Simulation summary

When the neutral V_Ca defect (20-fold site) in Ca₃Ag₂Al₇ in R3̄m, no. 166 (48-atom host supercell) is calculated with HSE06, the density of states within about 0.4 eV of the Fermi energy is 0.335 states/eV per atom.
We ran PET-OMat-S (machine-learned potential) on InAl₂NAs₂ in P3m1, no. 156 and found that its elastic modulus C44 is 31.60 GPa, its isotropic Poisson ratio (VRH) is 0.280, its H_V (empirical estimate) is 5.871 GPa, its polycrystalline P-wave velocity is 5.350 km/s, its speed of sound (shear waves, polycrystal) is 2.960 km/s and its Debye temperature from elastic constants is 357.3 K.
When the (100) RuPS surface in P2₁/c, no. 14 (thickness t = 16.0 Å) is calculated with PBEsol, the E_vac − E_CBM is 4.79 eV.
We ran PBEsol on the (010) ordered Ge₀.₅Si₀.₅O₂ surface in Cmmm, no. 65 (thickness t = 15.3 Å) and found that its E_surf is 1.17 J/m².
When TlMnCl3 (phase not stated) is measured, the ordered moment is 4.7 μB (for Mn, 77 K). We ran r²SCAN on cubic perovskite TlMnCl3 in Pm-3m and found that its maximum local spin moment is 4.486 μB.
We ran r2SCAN+SOC on Ti2FePt in P4/mmm and found that its density of states within about 0.4 eV of the Fermi energy is 0.821 states/eV per atom.
We ran r2SCAN+rVV10 on the (11-20) surface of Ge3Si2C in P3m1 (9.2 Å film) and found that its E_vac − E_VBM is 4.67 eV.
When the Cl_O defect (site 1 of 3) in a sheet of SnI₂O₆F₂ (1 in every 18 substituted) is calculated with HSE06 (remark: doubtful), the E_vac − E_CBM is 5.07 eV.
When Al substituting for Zn (site 1 of 4) in Cd4Zn4S7Te in Pm (1 in 8) is calculated with PBEsol, the energy of substitution is 0.45 eV.
When Mg3ZnTe4 in Cm is calculated with r²SCAN, the reciprocal of the direction-averaged inverse hole effective mass is 0.423 m_0.
We ran HSE06 on the (101) BaRh₂B₂ surface in I4/mmm, no. 139 (thickness t = 11.0 Å) and found that its calculated electronic band gap is 0.00 eV.
We ran PBEsol on Sc₂PtPd in Fm3̄m, no. 225 and found that its density of states within about 0.4 eV of the Fermi energy is 0.673 states/eV per atom.
We ran PBEsol on the neutral V_Mo defect in Mo₃Cr in Pm3̄n, no. 223 (32-atom host supercell) and found that its density of states within about 0.4 eV of the Fermi energy is 0.852 states/eV per atom.
When CaIn2Bi2 in P63/mmc is calculated with PBEsol, the G_Hill is 17.29 GPa, the polycrystalline Young's modulus (Hill) is 44.67 GPa, the elastic modulus C11 is 61.27 GPa, the elastic modulus C12 is 24.49 GPa, the elastic modulus C13 is 24.12 GPa and the elastic modulus C33 is 54.58 GPa.
When a neutral In vacancy in Mg5Rh4In in P4/mmm (40-atom cell, from the pure elements) is calculated with r²SCAN, the energy of formation is 0.93 eV.
We ran rVV10 on a sheet of SnSSe in C2/c (3 layers) and found that its cleavage energy is 0.40 J/m².